First-principles data

Formula	Space group	Case	Functional	Volume [Å³/atom]
tetragonal BaNi$_2$As$_2$	No. 139	uniaxial strain ε = -2% along [001]	MACE-MPA-0 (machine-learned potential)	20.1